With r2SCAN+rVV10, we obtain for Y3In3TiSe8 (R-3m) a Fermi-level density of states of 0.071 per eV per atom.

Calculations on NaGa2I8 (C2/m) with r2SCAN+rVV10 yield a total magnetic moment per atom of 0.06 μ_B/atom.

Calculations on K3NaTe2O8 (P-3m1) with r2SCAN yield a conduction-band effective mass of 0.60 m_e.

With r2SCAN, we obtain for La2CuN2F2 (I4/mmm) a shear modulus of elasticity of 60.7 GPa, a modulus of elasticity of 157 GPa, a Poisson's ratio ν of 0.29, a density ρ of 6.48 g cm⁻³, a hydrostatic bulk modulus of 126 GPa and a universal anisotropy index A^U of 0.41.

Calculations on BaSrCaMgSi2O8 (P3m1) with r2SCAN yield an electron density-of-states effective mass of 0.44 m_e, an electron effective density of states (Nc) at 300 K of 7.4e+18 cm⁻³, an E_CB2 − E_CB1 of 0.36 eV, an effective mass (holes) of 4.4 m_e, a hole DOS effective mass of 9.4 m_e and an effective density of states at the valence band edge at 300 K of 7.2e+20 cm⁻³.

With r2SCAN+U, we obtain for double perovskite NaLaFeWO6 a Néel point of 11 K, a molecular-field ordering temperature of 17 K, a Curie–Weiss θ of -25 K and a width of the magnon spectrum of 2.6 meV.

With r2SCAN+U, we obtain for Sr3CoRuO6 (C2/c) a hole effective mass along the b axis of 9.1 m_e and a hole effective mass m_h* at 2° from the (100) normal of 10 m_e.

Calculations on CsCl-type TmMg with r2SCAN yield a N_5d(E_F) of Tm in states/(eV·Tm atom) of 1.74.

Calculations on MnInMoF6 (P-31c) with r2SCAN+U yield a m(Mn) of 4.29 μB, a m(Mo) of 1.77 μB and a m(F) of 0.05 μB.

Calculations on Ca3Ni2Si7 (Cmmm) with r2SCAN yield a real dielectric function ε_1(633 nm) of -3.1 and an ε″(633 nm) of 17.

Calculations on MgRuSi (Fmmm) with HSE06 yield a calculated band gap of 0.00 eV.

Calculations on Ba2Au4In3Ga (P-4m2) with r2SCAN yield an interband part of Im ε(ω) at a photon energy of 3 eV of 5.1 and an interband part of Im ε(ω) at a photon energy of 5 eV of 6.2.

With r2SCAN, we obtain for Ba3Mg2Au4Ga2 (P-3m1) a width of the hyperbolic region of 0.00 eV and an interband ε_2 averaged over 800–2500 nm of 31.

With r2SCAN, we obtain for BaAgScF6 (P-31c) an average QTAIM charge of Ag of 0.78 e, an average QTAIM charge of Ba of 1.77 e, an average QTAIM charge of Sc of 2.25 e and an average QTAIM charge of F of -0.80 e.

Calculations on ScRuIrIn (Pmmm) with r2SCAN yield a Fermi-level density of states of 0.43 per eV per atom.

Calculations on NiPtBi (P-3m1) with r2SCAN+rVV10 yield a real dielectric function ε_1(633 nm) of -4.4 and an ε″(633 nm) of 21.

With r2SCAN+rVV10, we obtain for C10H10FeN4O10 (P-1) a m(Fe) of 3.45 μB.

With r2SCAN, we obtain for Hf6CrSi2 (P-62m) a largest magnetic moment from the spin density integrated over an atomic sphere of 2.15 μB.

With r2SCAN+rVV10, we obtain for Bi3S4 (C2/m) a lightness (L*) of 69, an a* value of 1, a b* coordinate in CIELAB colour space of -6 and a CIELAB chroma C* of 6.

With r2SCAN, we obtain for La5Cu2Al (I4/mcm) a number of 5d electrons per lanthanum atom in filled states of 2.3, an occupied La 5d band center relative to the Fermi level of -1.36 eV, a number of 4f electrons per lanthanum atom in filled states of 0.1, an occupied La 4f band center relative to the Fermi level of -1.04 eV, a number of 3d electrons per copper atom in filled states of 9.7 and an occupied Cu 3d band center relative to the Fermi level of -3.18 eV.

Calculations on MgWF6 (R-3) with r2SCAN+U yield an electron density-of-states effective mass of 22 m_e, an electron effective density of states (Nc) at 300 K of 2.6e+21 cm⁻³, a ΔE to next CB (same spin) of 2.44 eV, an energy offset to the CBM of the other spin channel of 1.04 eV, an effective mass (holes) of 19 m_e and a hole DOS effective mass of 16 m_e.

With r2SCAN, we obtain for Hf2GaAl (P21/m) an interband ε_2 averaged over 800–2500 nm of 19.

With r2SCAN+rVV10 shifted to the HSE06 gap, we obtain for Ca2PBr (R-3m) a long-wavelength refractive index of 2.29, a high-frequency dielectric constant of 5.23, a refractive index n (λ = 589 nm) of 2.49, an optical anisotropy Δn in the long-wavelength limit of 0.039, a refractive-index anisotropy at 589 nm of 0.099 and a lowest photon energy with direct absorption coefficient α_dir ≥ 1 μm⁻¹ of 2.65 eV.

With r2SCAN, we obtain for Ba2AuGa3Sn4 (P-4m2) a B_0 of 50 GPa.

With r2SCAN+U+rVV10, we obtain for Pb3MnBr8 (C222) a mean atomic volume of 35.1 Å³ per atom.

Calculations on rhombohedral BiAlO3 (R3c) with r2SCAN yield an electron density-of-states effective mass of 0.82 m_e, an electron effective density of states (Nc) at 300 K of 1.9e+19 cm⁻³, an E_CB2 − E_CB1 of 1.91 eV, an effective mass (holes) of 2.8 m_e, a hole DOS effective mass of 9.1 m_e and an effective density of states at the valence band edge at 300 K of 6.9e+20 cm⁻³.

With HSE06, we obtain for Tl3Mn2SbSe6 (C2/m) a calculated band gap of 0.00 eV.

Calculations on Ca2TiPt7P3 (I-4m2) with r2SCAN yield a mean atomic volume of 16.8 Å³ per atom.

Calculations on SrMg2InSn (I4mm) with r2SCAN yield an average Bader volume per Sr atom of 22.2 Å3, an average Bader volume per Mg atom of 9.0 Å3, an average Bader volume per In atom of 48.8 Å3 and an average Bader volume per Sn atom of 50.8 Å3.

With r2SCAN+rVV10, we obtain for Li2SbBr6 (Pnnm) a total magnetic moment per atom of 0.00 μ_B/atom.

With r2SCAN+rVV10, we obtain for ReTe2 (P-1) an effective electron mass at 8° to the [110] direction of 0.63 m_e, an effective electron mass at 9° to the [1−10] direction of 1.3 m_e and a m_e* at 12° from the ab-plane normal of 2.1 m_e.

Calculations on CoPO4 (Pna21) with r2SCAN+U yield a formation energy from the elements of -1.89 eV atom⁻¹.